{"compound": "Ge(100)-(2×1) surface with every surface dimer terminated by one Cl per atom", "system": "etch step (*Ge)2(*GeCl)GeCl + F(g) → (*Ge)2GeClF + *GeCl• (F• breaking the Ge-Ge dimer bond), 1.28 nm² surface cell", "method": "r2SCAN+rVV10", "ΔZPE of reaction (separated reactants → product) [eV]": 0.05}